compound; space group; case; method; electronic density of states near the Fermi level (within about 0.2 eV) [states/eV per atom]
LaCo2B2; I4/mmm; (100) surface, 7.1 Å film; PBEsol; 0.721